When an O atom (bonded to 3 In and 1 Zn at 1.94 to 2.20 Å) in amorphous oxide of In and Zn in the atomic ratio 2:1 (pristine structure from quench run 6) is calculated with r2SCAN meta-GGA (remark: such values missed their lab check; a learned potential made the glass), the ¹⁷O quadrupolar coupling constant C_Q is 2.25 MHz and the EFG asymmetry parameter η is 0.71. When an O atom (bonded to 1 Ga and 2 Zn; 2.54 Å from the defect) at interstitial H (charge -1; as H on metal; nearest metals Zn at 1.7 Å, Zn at 1.8 Å, Zn at 2.3 Å, Zn at 2.4 Å and Zn at 2.7 Å) in amorphous Ga-Zn oxide (Ga:Zn = 1:1) is calculated with HSE06 on r2SCAN geometries (remark: such values missed their lab check; a learned potential made the glass; usually not the lowest form at this charge; includes a lasting rearrangement of the glass), the ¹⁷O quadrupolar coupling constant C_Q is -4.72 MHz. When an O atom (bonded to 1 In and 3 Zn at 1.96 to 2.10 Å) in amorphous In-Zn oxide (In:Zn = 1:3) (defect-free, quenched sample 5) is calculated with r2SCAN meta-GGA (remark: such values missed their lab check; a learned potential made the glass), the ¹⁷O quadrupolar coupling constant C_Q is 3.18 MHz and the EFG asymmetry parameter η is 0.74. When an O atom (bonded to 2 Ga and 1 Zn; 3.82 Å from the defect) at an O vacancy with two H 2.2 and 4.7 Å away (charge +2; as one H on metal and a hydroxyl; the missing O was bonded to 2 In, 1 Ga and 1 Zn; the metals nearest to the vacant site are Zn at 2.0 Å, Ga at 2.1 Å, In at 2.5 Å, In at 2.9 Å and Ga at 3.2 Å) in amorphous In-Ga-Zn oxide (In:Ga:Zn = 1:2:1) is calculated with LAK on r2SCAN geometries (remark: such values missed their lab check; a learned potential made the glass), the ¹⁷O quadrupolar coupling constant C_Q is 4.66 MHz. We ran LAK on r2SCAN geometries on an O atom (bonded to 1 In, 1 Ga and 2 Zn; 3.04 Å from the defect) at an O vacancy with one H 3.9 Å away (charge -1; as H on metal; the missing O was bonded to 1 Ga and 3 Zn; the metals nearest to the vacant site are Ga at 1.6 Å, Zn at 1.6 Å, Ga at 2.0 Å, Ga at 3.2 Å and Ga at 3.3 Å) in amorphous In-Ga-Zn oxide (In:Ga:Zn = 1:3:2) (remark: such values missed their lab check; a learned potential made the glass; it may ionize in a larger cell; metals trap two of the electrons, and in HSE06 such forms are almost never as stable as charge +1) and found that its ¹⁷O quadrupolar coupling constant C_Q is -2.70 MHz. We ran LAK on r2SCAN geometries on an O atom (bonded to 3 In and 1 Ga; 2.97 Å from the defect) at interstitial H (charge -1; as a hydroxyl; nearest metals Ga at 2.6 Å, In at 2.7 Å, In at 2.7 Å, In at 2.8 Å and Ga at 3.0 Å) in amorphous oxide of In and Ga in the atomic ratio 2:1 (remark: such values missed their lab check; a learned potential made the glass; it may ionize in a larger cell; metals trap two of the electrons, and in HSE06 such forms are almost never as stable as charge +1) and found that its ¹⁷O quadrupolar coupling constant C_Q is -2.80 MHz. When an O atom (bonded to 3 Ga at 1.80 to 1.90 Å) in Ga₂O₃ in the amorphous state (pristine structure from quench run 5) is calculated with HSE06 on r2SCAN geometries (remark: such values missed their lab check; a learned potential made the glass), the ¹⁷O quadrupolar coupling constant C_Q is 4.25 MHz. We ran HSE06 on r2SCAN geometries on an O atom (bonded to 2 In and 1 Zn; 2.38 Å from the defect) at an O vacancy with one H 3.5 Å away (charge -1; as H on metal; the missing O was bonded to 3 In and 1 Zn; the metals nearest to the vacant site are In at 1.9 Å, In at 2.2 Å, In at 2.2 Å, In at 2.4 Å and Zn at 2.9 Å) in amorphous In-Ga-Zn-O (In:Ga:Zn = 4:2:3) (remark: such values missed their lab check; a learned potential made the glass; it may ionize in a larger cell; metals trap two of the electrons, and in HSE06 such forms are almost never as stable as charge +1) and found that its ¹⁷O quadrupolar coupling constant C_Q is 5.34 MHz.